{"compound": "SrCaHgF6", "space_group": "Imm2", "method": "GGA-PBEsol", "remark": "doubtful", "hole mass (harmonic mean over directions) [m_e]": 3.454}